Relaxed structures from a DFT study of an extra He atom in amorphous Ta4N5

They can include metastable forms, forms that only their symmetry keeps from distorting, and reference structures, such as a clean host or a free molecule. Many lattices were held, and may come from another functional. Learned potentials proposed many of the starting structures, and made any amorphous part.

A cell of the glass with one added He atom (1 He, 65 N and 52 Ta atoms), relaxed in r2SCAN:
118
Lattice="10.8983 -0.045 0.0814 -0.0471 11.2938 0.0448 0.0775 0.0437 11.3738" pbc="T T T"
Ta 1.474 0.042 0.09
N 7.642 1.258 0.185
N 4.362 7.315 0.232
N 10.534 9.812 0.21
N 7.726 9.555 0.298
Ta 6.048 2.756 0.364
Ta 1.001 8.127 0.438
N 10.228 6.771 0.559
N 4.701 4.353 0.74
Ta 8.506 5.631 0.674
Ta 6.155 11.095 0.661
Ta 3.109 2.912 0.815
N 4.609 1.316 0.874
Ta 6.474 8.025 0.984
Ta 9.013 11.252 0.977
N 2.312 9.617 1.093
N 4.9 9.527 1.15
N 9.717 3.899 1.37
N 1.409 4.115 1.506
Ta 9.223 8.406 1.48
N 1.953 1.22 1.776
Ta 0.115 2.36 1.766
Ta 3.611 11.032 2.032
N 1.713 7.184 2.097
Ta 3.679 8.119 2.143
N 7.252 5.149 2.192
N 9.172 1.425 2.449
N 6.466 2.725 2.503
N 8.824 10.152 2.641
Ta 5.329 4.551 2.758
Ta 8.405 3.518 2.922
N 4.041 6.167 2.885
N 5.869 11.133 2.859
Ta 2.255 5.322 3.006
N 3.528 3.46 3.079
N 6.054 7.81 3.069
N 9.422 7.59 3.32
Ta 7.767 6.544 3.619
Ta 0.405 8.12 3.592
Ta 6.98 9.717 3.556
Ta 2.374 1.915 3.724
N 3.109 0.121 3.904
N 0.332 1.945 3.88
Ta 9.713 0.181 4.005
Ta 6.572 1.394 3.985
N 9.101 4.931 4.125
N 0.138 10.027 4.071
N 2.985 8.27 4.155
N 1.022 6.108 4.464
N 5.931 5.289 4.635
N 8.104 2.534 4.782
Ta 4.72 7.037 4.758
N 7.804 11.06 4.887
N 4.992 1.683 5.002
Ta 3.704 9.946 5.045
Ta 4.357 3.728 5.219
N 5.526 9.001 5.192
Ta 10.036 5.839 5.6
N 2.412 2.749 5.669
N 8.096 6.858 5.678
Ta 1.951 4.794 5.836
Ta 1.984 7.585 5.845
N 10.674 7.857 5.796
N 10.246 0.411 6.012
Ta 0.486 2.267 5.986
Ta 0.117 9.892 6.216
N 10.86 4.074 6.294
N 2.135 9.586 6.313
Ta 6.718 5.548 6.54
Ta 7.683 2.746 6.653
N 5.768 3.477 6.86
He 2.291 0.683 6.966
Ta 4.941 1.269 6.969
N 4.316 10.632 7.043
Ta 8.476 11.15 7.127
Ta 8.935 8.049 7.151
N 6.816 0.888 7.259
Ta 5.423 8.952 7.254
N 8.309 4.547 7.408
N 2.134 6.144 7.358
N 7.339 9.433 7.428
Ta 4.133 6.352 7.703
N 10.033 6.261 7.858
N 8.992 1.938 7.954
N 0.73 2.301 8.071
N 0.527 10.699 8.184
N 3.801 2.111 8.382
Ta 10.086 3.927 8.395
Ta 2.305 9.574 8.362
N 6.086 5.674 8.506
Ta 0.851 6.711 8.723
N 3.927 8.226 8.739
Ta 5.378 3.596 8.872
N 3.662 4.694 9.081
Ta 8.144 6.136 9.086
Ta 2.293 3.159 9.209
N 0.879 4.684 9.229
Ta 10.382 1.156 9.282
N 8.839 8.066 9.288
N 8.731 10.981 9.269
Ta 7.206 1.187 9.369
Ta 10.291 9.526 9.458
Ta 7.209 9.407 9.628
N 1.114 8.514 9.671
N 7.112 3.232 9.942
Ta 5.607 7.173 9.863
N 2.808 10.77 9.858
N 5.708 10.878 9.879
Ta 4.234 1.027 10.209
N 9.343 4.821 10.218
Ta 4.3 9.406 10.582
N 2.274 1.854 10.68
N 1.83 6.461 10.796
Ta 3.586 5.538 10.88
Ta 8.976 2.903 10.98
N 7.135 6.464 11.002
Ta 0.393 5.078 11.299
N 10.594 1.341 11.393

A cell of the glass with one added He atom (1 He, 65 N and 52 Ta atoms), relaxed in r2SCAN:
118
Lattice="10.8983 -0.045 0.0814 -0.0471 11.2938 0.0448 0.0775 0.0437 11.3738" pbc="T T T"
N 7.624 1.318 0.165
N 4.399 7.34 0.232
N 10.511 9.88 0.183
Ta 6.001 2.869 0.321
N 7.723 9.615 0.276
Ta 1.016 8.194 0.426
N 10.251 6.811 0.533
Ta 6.135 11.148 0.577
Ta 8.525 5.688 0.702
N 4.58 1.419 0.836
Ta 2.988 2.951 0.82
Ta 9.062 0.009 0.909
N 4.548 4.347 0.904
N 2.389 9.686 0.943
Ta 6.498 8.062 0.954
N 4.936 9.574 1.144
N 9.707 3.92 1.341
Ta 9.245 8.465 1.434
N 1.41 4.173 1.598
N 1.936 1.317 1.799
Ta 0.099 2.413 1.79
Ta 3.644 11.109 1.947
N 1.779 7.211 2.042
Ta 3.768 8.129 2.143
N 7.23 5.224 2.2
N 9.142 1.457 2.429
N 6.422 2.765 2.425
N 8.735 10.148 2.611
N 5.852 0 2.75
Ta 5.396 4.561 2.801
Ta 8.364 3.519 2.872
N 4.102 6.206 2.914
Ta 2.252 5.436 3.022
N 6.069 7.901 3.045
N 9.433 7.604 3.262
Ta 0.418 8.084 3.513
Ta 6.849 9.851 3.535
N 3.244 3.628 3.594
Ta 7.778 6.596 3.63
N 3.11 0.03 3.781
Ta 9.593 0.133 3.903
Ta 2.312 1.827 3.911
N 0.296 2.045 3.921
Ta 6.435 1.528 3.991
N 0.134 9.976 3.963
N 9.1 4.96 4.054
N 2.978 8.261 4.107
N 1.007 6.019 4.407
N 8.048 2.639 4.729
N 5.984 5.444 4.657
Ta 4.788 7.154 4.745
N 7.67 11.191 4.836
N 4.789 1.852 5.01
Ta 3.603 9.953 5.041
Ta 4.553 3.951 5.244
N 5.475 9.177 5.203
Ta 10.108 5.718 5.532
N 8.154 6.826 5.671
Ta 2.096 7.261 5.696
N 10.735 7.743 5.728
N 10.128 0.219 5.854
N 2.06 1.482 5.913
Ta 0.158 2.12 6.006
Ta 0.118 9.785 6.053
N 2.066 9.279 6.197
N 10.851 4.031 6.274
Ta 7.765 2.782 6.621
Ta 6.769 5.565 6.581
He 2.335 4.114 6.81
N 5.852 3.54 6.852
Ta 5.024 1.427 6.956
Ta 9.019 7.992 7.125
N 4.044 10.797 7.054
Ta 8.475 11.062 7.055
N 6.917 0.981 7.33
Ta 5.419 9.159 7.285
N 7.382 9.4 7.347
N 9.409 1.964 7.491
N 8.32 4.527 7.509
Ta 4.172 6.526 7.708
N 2.138 6.863 7.683
Ta 2.238 0.775 7.834
N 10.05 6.222 7.821
N 0.629 10.754 7.91
N 0.859 2.358 8.164
Ta 10.186 3.982 8.225
Ta 2.381 9.305 8.227
N 3.745 2.246 8.299
N 6.132 5.742 8.509
N 4.108 8.348 8.805
Ta 5.333 3.695 8.87
Ta 0.723 6.804 8.905
N 3.64 4.867 9.027
Ta 8.206 6.128 9.089
N 8.716 11.078 9.187
Ta 10.36 1.199 9.303
Ta 2.304 3.356 9.293
N 0.841 4.763 9.279
N 8.937 8.098 9.263
Ta 10.394 9.65 9.306
Ta 7.067 1.191 9.443
Ta 7.332 9.45 9.597
N 2.798 10.838 9.632
N 1.164 8.644 9.732
N 5.692 10.825 9.756
N 7.096 3.242 9.864
Ta 5.643 7.23 9.859
Ta 4.261 1.095 10.178
N 9.358 4.849 10.253
Ta 4.251 9.529 10.617
N 2.319 1.901 10.656
N 1.851 6.5 10.827
Ta 8.942 2.961 10.936
Ta 3.634 5.605 10.905
N 7.191 6.535 10.981
Ta 1.509 0.15 11.329
N 10.574 1.437 11.37
Ta 0.413 5.111 11.376

A cell of the glass with one added He atom (1 He, 65 N and 52 Ta atoms), relaxed in r2SCAN:
118
Lattice="11.1636 0.2478 0.2012 0.2435 11.2191 0.0495 0.196 0.0477 11.1104" pbc="T T T"
N 5.884 4.271 0.224
N 1.593 8.746 0.178
Ta 1.359 3.395 0.257
Ta 11.365 10.574 0.305
N 0.379 1.313 0.416
N 3.071 4.628 0.688
N 5.324 6.898 0.655
N 7.89 9.632 0.676
N 5.813 1.219 0.782
Ta 3.63 8.406 0.788
Ta 4.471 2.864 0.954
N 0.326 5.17 1.043
Ta 7.112 5.784 0.992
N 10.327 8.864 1.158
N 8.902 4.792 1.551
Ta 6.439 8.45 1.576
N 3.631 10.605 1.582
Ta 1.999 0.967 1.777
N 2.398 7.005 1.759
N 8.068 0.77 2.089
N 0.843 10.587 2.09
N 1.468 3.012 2.235
Ta 0.925 8.408 2.209
Ta 10.183 1.048 2.319
Ta 10.063 6.672 2.358
Ta 9.043 9.851 2.413
Ta 1.882 5.196 2.568
N 4.075 2.335 2.722
N 4.579 8.377 2.683
Ta 6.324 1.487 2.841
N 6.796 6.479 2.836
N 6.639 3.497 3.334
Ta 8.574 4.148 3.404
N 7.222 9.273 3.36
Ta 3.836 10.104 3.529
N 9.862 2.681 3.612
N 3.776 5.27 3.568
N 9.994 8.315 3.575
N 5.103 0.173 3.68
Ta 3.216 7.282 3.81
Ta 0.717 2.614 3.991
N 2.066 8.933 4.058
N 10.055 11.004 4.052
Ta 5.747 5.219 4.22
Ta 7.899 7.505 4.192
Ta 1.139 10.859 4.153
N 0.836 4.667 4.253
N 9.337 5.846 4.253
N 7.304 0.994 4.731
Ta 3.918 1.727 4.664
Ta 6.668 10.346 5.062
Ta 9.173 1.453 5.318
N 4.954 9.286 5.269
Ta 10.157 9.367 5.272
N 3.002 11.252 5.257
N 2.219 2.7 5.397
Ta 2.768 4.715 5.448
Ta 6.439 2.801 5.513
N 6.524 6.676 5.507
N 11.234 1.333 5.637
N 4.633 3.834 5.59
N 8.539 3.319 5.769
Ta 10.869 5.951 5.8
N 8.238 9.133 5.828
N 11.354 7.798 5.936
N 3.22 6.876 5.995
Ta 8.1 5.282 6.088
Ta 1.887 8.57 6.335
N 4.956 1.409 6.477
Ta 4.946 7.819 6.591
Ta 1.674 1.161 6.673
N 1.148 5.022 6.864
He 5.339 5.68 7.047
Ta 4.119 10.488 6.967
N 6.352 10.385 7.159
N 9.417 6.471 7.301
N 8.637 0.853 7.401
N 10.411 9.692 7.368
N 1.935 10.351 7.491
Ta 4.273 3.27 7.626
Ta 8.351 10.074 7.721
Ta 6.428 1.14 7.898
Ta 8.757 2.951 7.852
N 7.449 4.706 8.018
N 2.624 2.315 8.135
Ta 2.708 5.877 8.11
N 1.516 7.677 8.119
Ta 10.617 7.812 8.177
N 0.317 1.541 8.311
Ta 0.934 3.633 8.337
N 6.067 7.644 8.343
Ta 11.095 11.095 8.543
Ta 7.793 6.715 8.551
N 4.392 4.876 8.834
N 8.777 8.525 9.044
N 10.086 3.993 9.101
Ta 5.765 9.492 9.097
N 4.004 10.74 9.144
N 5.369 2.293 9.161
Ta 2.389 9.229 9.307
Ta 6.748 3.597 9.546
N 7.184 10.925 9.451
Ta 2.017 1.079 9.714
N 1.489 4.94 9.702
N 3.375 7.262 10.008
N 8.242 2.386 10.084
N 10.896 7.154 10.177
N 10.009 11.258 10.177
Ta 10.302 2.228 10.285
N 8.335 6.118 10.369
Ta 4.512 5.69 10.68
Ta 10.292 5.256 10.81
Ta 1.591 6.662 11.002
Ta 9.142 8.051 11.02
N 3.213 1.942 11.132
N 5.548 9.41 11.133
Ta 4.702 11.358 11.106
Ta 8.052 0.509 11.207

A cell of the glass after its guest was taken out (65 N and 52 Ta atoms), relaxed in r2SCAN:
117
Lattice="11.1636 0.2478 0.2012 0.2435 11.2191 0.0495 0.196 0.0477 11.1104" pbc="T T T"
Ta 1.344 3.4 0.223
N 5.847 4.27 0.217
N 1.538 8.741 0.16
Ta 11.291 10.568 0.273
N 0.352 1.348 0.407
N 7.815 9.719 0.585
N 3.063 4.633 0.66
N 5.25 6.854 0.685
Ta 3.565 8.375 0.748
N 5.851 1.37 0.838
Ta 4.456 2.86 0.962
N 0.291 5.139 1.045
Ta 7.088 5.721 1.055
N 10.244 8.882 1.093
N 3.686 10.688 1.449
N 8.873 4.771 1.579
Ta 6.408 8.401 1.55
Ta 1.996 0.953 1.726
N 2.307 6.995 1.756
N 0.848 10.581 2.041
N 8.064 0.784 2.105
N 1.518 3.015 2.224
Ta 0.867 8.41 2.174
Ta 10.199 1.056 2.325
Ta 10.019 6.666 2.317
Ta 8.954 9.86 2.333
Ta 1.911 5.158 2.513
N 4.566 8.396 2.604
N 4.11 2.371 2.762
Ta 6.327 1.519 2.887
N 6.717 6.479 2.898
N 7.161 9.282 3.303
N 6.643 3.506 3.381
Ta 3.842 10.144 3.369
Ta 8.573 4.123 3.46
N 9.921 8.327 3.473
N 9.887 2.667 3.638
N 5.106 0.164 3.712
N 3.59 5.497 3.668
Ta 0.741 2.581 3.985
N 2.167 8.924 4.048
N 10.085 10.999 3.973
Ta 1.2 10.842 4.108
N 0.922 4.688 4.234
N 9.363 5.848 4.239
Ta 3.582 7.487 4.162
Ta 7.928 7.523 4.162
Ta 5.771 5.347 4.415
Ta 3.954 1.688 4.694
N 7.313 0.943 4.76
Ta 6.56 10.268 5.075
N 4.894 9.048 5.196
Ta 10.212 9.366 5.185
Ta 9.184 1.356 5.32
N 3.083 11.222 5.294
N 0.119 1.029 5.433
N 2.262 2.719 5.383
N 0.322 7.527 5.386
Ta 6.473 2.821 5.519
Ta 2.759 4.742 5.476
N 4.678 3.916 5.641
N 8.243 9.092 5.626
N 6.688 6.676 5.697
N 8.562 3.264 5.765
Ta 10.955 5.995 5.77
Ta 8.206 5.268 6.088
N 3.175 6.843 6.216
Ta 1.778 8.596 6.372
N 5.041 1.45 6.504
Ta 1.722 1.117 6.668
Ta 5.001 7.681 6.684
N 1.158 5.075 6.875
Ta 4.168 10.365 7.048
N 9.47 6.526 7.269
N 10.607 9.596 7.253
N 6.37 10.24 7.309
N 8.638 0.83 7.449
Ta 8.492 10.053 7.359
N 1.868 10.371 7.471
Ta 4.263 3.311 7.624
Ta 6.418 1.075 7.949
Ta 8.762 2.912 7.855
N 7.445 4.654 7.935
N 2.635 2.311 8.127
Ta 2.686 5.922 8.138
N 1.412 7.701 8.149
N 0.335 1.543 8.317
Ta 0.948 3.622 8.318
Ta 10.511 7.845 8.342
Ta 7.787 6.625 8.543
N 6.062 7.593 8.487
Ta 10.984 11.132 8.494
N 4.452 4.988 8.716
N 8.625 8.675 8.989
N 5.352 2.378 9.125
N 10.096 3.998 9.069
N 3.82 10.797 9.179
Ta 2.307 9.253 9.296
Ta 6.751 3.641 9.53
Ta 6.664 9.212 9.558
Ta 1.962 1.065 9.691
N 1.472 4.927 9.706
N 6.756 11.258 9.775
N 3.324 7.279 9.992
N 8.238 2.439 10.082
N 10.813 7.116 10.212
N 9.929 11.302 10.161
Ta 10.298 2.242 10.273
N 8.271 5.997 10.366
Ta 4.513 5.707 10.652
Ta 10.237 5.216 10.814
Ta 4.849 11.346 10.865
Ta 1.543 6.649 10.997
Ta 9.016 8 11.009
N 3.233 1.903 11.094
N 5.478 9.354 11.139
Ta 7.962 0.599 11.225

A cell of the glass with one added He atom (1 He, 65 N and 52 Ta atoms), relaxed in r2SCAN:
118
Lattice="11.1636 0.2478 0.2012 0.2435 11.2191 0.0495 0.196 0.0477 11.1104" pbc="T T T"
N 1.555 8.745 0.143
Ta 1.347 3.399 0.236
N 5.856 4.242 0.19
Ta 11.295 10.572 0.268
N 0.31 1.347 0.403
N 7.834 9.695 0.552
N 3.065 4.635 0.689
N 5.266 6.87 0.662
Ta 3.581 8.383 0.742
N 5.852 1.365 0.852
Ta 4.461 2.856 0.939
Ta 7.121 5.692 0.987
N 0.317 5.149 1.064
N 10.278 8.866 1.095
N 3.676 10.731 1.403
N 8.898 4.773 1.572
Ta 6.425 8.364 1.554
Ta 1.956 0.942 1.71
N 2.335 7 1.725
N 0.832 10.574 2.043
N 8.059 0.753 2.119
N 1.522 3.007 2.229
Ta 0.888 8.403 2.152
Ta 10.183 1.04 2.337
Ta 10.041 6.688 2.303
Ta 8.955 9.841 2.311
Ta 1.96 5.2 2.514
N 4.556 8.431 2.616
N 4.177 2.466 2.77
N 6.742 6.454 2.812
Ta 6.34 1.514 2.89
N 7.161 9.278 3.293
Ta 3.824 10.198 3.323
N 6.716 3.482 3.375
Ta 8.625 4.13 3.445
N 9.933 8.334 3.477
N 9.894 2.653 3.645
N 5.09 0.181 3.697
N 3.647 5.618 3.729
Ta 0.748 2.593 3.98
N 10.067 10.989 3.983
Ta 7.887 7.495 4.121
N 2.159 8.909 4.059
Ta 1.176 10.832 4.111
N 0.954 4.714 4.23
Ta 5.797 5.142 4.27
N 9.36 5.859 4.256
Ta 3.626 7.617 4.273
Ta 3.945 1.726 4.66
N 7.303 0.916 4.776
Ta 6.583 10.245 5.045
N 4.906 9.067 5.201
Ta 10.197 9.363 5.195
Ta 9.17 1.35 5.34
N 3.049 11.241 5.266
N 2.257 2.741 5.393
Ta 2.772 4.783 5.502
N 6.572 6.603 5.503
N 0.301 7.522 5.485
N 11.261 1.282 5.634
Ta 6.464 2.78 5.575
N 4.649 3.87 5.601
N 8.235 9.038 5.642
N 8.574 3.272 5.803
Ta 10.946 5.985 5.77
Ta 8.115 5.273 6.06
N 3.331 6.859 6.264
Ta 1.799 8.65 6.378
N 4.955 1.396 6.478
Ta 1.684 1.148 6.637
N 1.168 5.083 6.891
Ta 4.939 7.999 6.94
He 5.422 5.622 7.073
Ta 4.123 10.489 7.07
N 9.449 6.47 7.237
N 6.336 10.22 7.249
N 10.604 9.616 7.268
Ta 8.473 10.032 7.366
N 8.616 0.826 7.459
N 1.87 10.411 7.491
Ta 4.229 3.247 7.591
Ta 6.36 1.041 7.926
Ta 8.69 2.906 7.894
N 7.449 4.682 7.963
N 2.59 2.278 8.126
N 1.459 7.689 8.114
Ta 2.728 5.902 8.171
N 0.306 1.553 8.338
Ta 0.921 3.617 8.328
Ta 10.564 7.818 8.25
Ta 10.954 11.146 8.513
Ta 7.814 6.615 8.553
N 6.12 7.632 8.575
N 4.435 4.807 8.831
N 10.081 4.003 9.046
N 8.698 8.633 8.963
N 5.223 2.15 9.204
N 3.779 10.847 9.201
Ta 2.338 9.245 9.296
Ta 6.56 3.582 9.423
Ta 1.929 1.058 9.689
N 1.476 4.915 9.714
Ta 6.777 9.213 9.722
N 6.836 11.228 9.748
N 3.344 7.272 9.961
N 8.178 2.485 10.093
N 10.855 7.126 10.154
N 9.912 11.308 10.172
Ta 10.234 2.254 10.287
N 8.352 6.016 10.358
Ta 4.519 5.686 10.668
Ta 4.65 0.191 10.755
Ta 10.282 5.229 10.801
Ta 1.569 6.65 10.985
Ta 9.082 7.983 11.002
N 3.189 1.901 11.104
Ta 7.969 0.633 11.227
N 5.484 9.401 11.176

A cell of the glass with one added He atom (1 He, 65 N and 52 Ta atoms), relaxed in r2SCAN:
118
Lattice="11.1636 0.2478 0.2012 0.2435 11.2191 0.0495 0.196 0.0477 11.1104" pbc="T T T"
N 1.546 8.738 0.134
Ta 1.372 3.407 0.216
N 5.859 4.247 0.214
Ta 11.296 10.567 0.256
N 0.318 1.335 0.388
N 7.836 9.675 0.533
N 3.085 4.628 0.687
N 5.253 6.864 0.664
Ta 3.572 8.381 0.74
N 5.837 1.335 0.841
Ta 4.462 2.853 0.947
N 0.321 5.146 1.036
Ta 7.094 5.721 1.041
N 10.273 8.854 1.091
He 7.679 2.973 1.171
N 3.661 10.715 1.419
N 8.911 4.844 1.648
Ta 6.41 8.369 1.571
Ta 1.949 0.94 1.701
N 2.323 6.993 1.705
N 0.828 10.568 2.037
N 8.05 0.724 2.098
Ta 0.886 8.397 2.144
N 1.533 3.007 2.214
Ta 10.179 1.028 2.324
Ta 10.024 6.697 2.314
Ta 8.951 9.831 2.313
Ta 1.933 5.198 2.5
N 4.545 8.431 2.618
N 4.191 2.46 2.778
Ta 6.332 1.505 2.892
N 6.692 6.487 2.854
N 7.161 9.287 3.298
Ta 3.814 10.194 3.34
N 6.71 3.501 3.389
Ta 8.609 4.147 3.528
N 9.919 8.337 3.488
N 9.874 2.641 3.626
N 5.094 0.174 3.693
N 3.626 5.61 3.727
Ta 0.734 2.593 3.956
N 10.067 10.983 3.975
N 2.139 8.904 4.062
Ta 1.171 10.831 4.108
N 0.916 4.717 4.217
Ta 7.845 7.497 4.165
Ta 5.751 5.143 4.29
N 9.322 5.892 4.312
Ta 3.611 7.615 4.276
N 7.315 0.935 4.746
Ta 3.957 1.718 4.673
Ta 6.578 10.255 5.061
N 4.901 9.067 5.22
Ta 10.184 9.368 5.205
Ta 9.179 1.345 5.321
N 3.054 11.238 5.255
N 2.243 2.729 5.351
Ta 2.753 4.756 5.474
N 0.279 7.514 5.511
N 11.274 1.29 5.617
Ta 6.47 2.782 5.567
N 4.638 3.856 5.606
N 6.45 6.621 5.589
N 8.224 9.032 5.658
N 8.587 3.308 5.783
Ta 10.925 5.984 5.785
Ta 8.038 5.304 6.097
N 3.309 6.837 6.236
Ta 1.797 8.637 6.391
N 4.981 1.38 6.476
Ta 1.703 1.155 6.635
N 1.179 5.09 6.882
Ta 4.989 7.876 6.913
Ta 4.152 10.451 7.041
N 9.432 6.452 7.254
N 10.604 9.604 7.277
N 6.357 10.236 7.263
N 8.621 0.844 7.442
Ta 8.479 10.05 7.367
N 1.884 10.406 7.466
Ta 4.277 3.289 7.604
Ta 6.381 1.061 7.928
Ta 8.723 2.915 7.861
N 7.433 4.66 7.978
N 2.622 2.316 8.109
Ta 2.771 5.94 8.134
N 1.453 7.686 8.139
N 0.328 1.559 8.302
Ta 0.952 3.636 8.328
Ta 10.555 7.798 8.253
Ta 10.983 11.142 8.499
Ta 7.79 6.616 8.575
N 6.105 7.641 8.598
N 4.527 4.921 8.738
N 10.106 4.021 9.035
N 8.693 8.621 8.966
N 5.274 2.246 9.17
N 3.816 10.835 9.171
Ta 2.343 9.263 9.293
Ta 6.648 3.594 9.489
Ta 1.949 1.065 9.671
N 1.584 4.914 9.688
Ta 6.775 9.228 9.724
N 6.825 11.239 9.751
N 3.351 7.274 9.973
N 8.22 2.46 10.053
N 10.834 7.069 10.148
N 9.926 11.298 10.149
Ta 10.278 2.256 10.256
N 8.313 5.985 10.384
Ta 4.527 5.69 10.654
Ta 4.616 0.168 10.79
Ta 10.219 5.188 10.859
Ta 1.562 6.653 10.958
Ta 9.078 7.96 11.005
N 3.206 1.898 11.097
Ta 7.981 0.581 11.209
N 5.484 9.397 11.184

A cell of the glass with one added He atom (1 He, 65 N and 52 Ta atoms), relaxed in r2SCAN:
118
Lattice="11.1636 0.2478 0.2012 0.2435 11.2191 0.0495 0.196 0.0477 11.1104" pbc="T T T"
N 1.531 8.74 0.124
Ta 1.391 3.427 0.202
N 5.844 4.225 0.233
N 0.323 1.337 0.374
N 7.826 9.682 0.544
N 5.241 6.854 0.649
Ta 3.56 8.382 0.728
N 3.118 4.597 0.76
N 5.85 1.342 0.851
Ta 4.451 2.855 0.963
N 0.297 5.131 1
Ta 7.046 5.704 1.045
N 10.265 8.857 1.076
N 3.666 10.725 1.403
N 8.861 4.772 1.639
Ta 6.396 8.37 1.567
Ta 1.943 0.935 1.688
N 2.293 6.981 1.665
N 0.823 10.568 2.026
N 8.063 0.765 2.101
Ta 0.873 8.397 2.133
N 1.535 3.001 2.207
Ta 10.182 1.036 2.322
Ta 10.018 6.676 2.333
Ta 8.95 9.839 2.301
Ta 1.936 5.197 2.494
N 4.529 8.423 2.604
N 4.191 2.45 2.789
Ta 6.336 1.512 2.885
N 6.673 6.483 2.856
N 7.158 9.282 3.288
Ta 3.824 10.192 3.321
N 6.695 3.498 3.386
Ta 8.598 4.125 3.532
N 9.903 8.335 3.473
N 5.097 0.174 3.695
N 9.883 2.638 3.651
N 3.61 5.615 3.727
Ta 0.746 2.577 3.935
N 2.151 8.921 4.048
N 10.065 10.984 3.97
Ta 7.844 7.492 4.148
Ta 1.177 10.826 4.103
N 0.918 4.715 4.216
Ta 5.744 5.141 4.295
N 9.326 5.875 4.312
Ta 3.609 7.624 4.297
Ta 3.958 1.716 4.673
N 7.316 0.928 4.755
Ta 6.576 10.247 5.054
N 4.906 9.067 5.207
Ta 10.184 9.367 5.191
N 3.057 11.233 5.248
Ta 9.173 1.334 5.329
N 2.239 2.728 5.358
N 0.319 7.535 5.421
Ta 2.74 4.755 5.478
N 11.28 1.267 5.63
Ta 6.468 2.78 5.573
N 4.636 3.858 5.603
N 6.457 6.61 5.585
N 8.227 9.031 5.652
N 8.578 3.303 5.81
Ta 10.952 6.033 5.769
Ta 8.039 5.308 6.096
He 10.853 3.616 6.248
N 3.303 6.834 6.228
Ta 1.786 8.637 6.396
N 4.967 1.388 6.48
Ta 1.722 1.153 6.635
N 1.191 5.122 6.905
Ta 4.991 7.874 6.92
Ta 4.146 10.446 7.033
N 9.449 6.473 7.235
N 10.62 9.583 7.271
N 6.362 10.241 7.25
Ta 8.481 10.035 7.371
N 8.624 0.829 7.464
N 1.885 10.406 7.471
Ta 4.293 3.301 7.598
Ta 6.365 1.064 7.94
Ta 8.669 2.894 7.887
N 7.454 4.679 7.989
N 2.634 2.324 8.11
Ta 2.831 6.001 8.131
N 1.443 7.687 8.154
N 0.362 1.572 8.302
Ta 10.541 7.792 8.299
Ta 0.994 3.662 8.382
Ta 10.96 11.169 8.473
Ta 7.795 6.626 8.568
N 6.121 7.658 8.597
N 4.614 4.902 8.746
N 10.134 4.032 8.991
N 8.703 8.63 8.987
N 5.249 2.199 9.195
N 3.82 10.837 9.167
Ta 2.342 9.268 9.29
Ta 6.588 3.615 9.466
Ta 1.961 1.059 9.66
N 1.792 4.904 9.687
Ta 6.79 9.235 9.742
N 6.851 11.243 9.757
N 3.346 7.276 9.984
N 8.229 2.54 10.133
N 9.917 11.324 10.138
N 10.811 6.989 10.162
Ta 10.288 2.278 10.251
N 8.262 5.982 10.393
Ta 4.504 5.664 10.658
Ta 4.638 0.187 10.769
Ta 10.095 5.114 10.923
Ta 1.527 6.653 10.928
Ta 9.058 7.944 11.017
N 3.205 1.894 11.095
Ta 7.99 0.64 11.214
N 5.477 9.401 11.18
Ta 11.478 10.625 11.349
